When BeCuGaSe3 (Cc) is calculated with HSE06, the energy per atom referenced to the Cm-ordered phase with 71% unlike pairs is -0.453 meV per atom.
When monoclinic PbAuBiSe3 (No. 11) is calculated with PET-OMat-S (machine-learned potential), the enthalpy of formation is -0.31 eV/atom.
When rhombohedral Ca2Ni6SnC (No. 166) ((0001) in-plane biaxial strain of -1.2%) is calculated with r2SCAN, the total energy per atom referenced to zero strain is 2.310 meV per atom and the ⟨σ_∥⟩ (tension positive) is -2.136 GPa.
We ran HSE06 on α-tantalum hemicarbide and found that its enthalpy of formation is -0.79 eV/atom. Experimentally, it has a formation enthalpy of -208.4 kJ/mol (298.15 K).